rev-vdW-DF2 gives Ir(Me-amd)(CO)2 adsorbed on Ir(111) precovered with 1.9 Me-amd per nm² (1.61 nm² cell, Me-amd: N,N'-dimethylacetamidinate) a longest Ir-C bond length within the adsorbate of 2.04 Å and a longest C-O bond length within the adsorbate of 1.20 Å.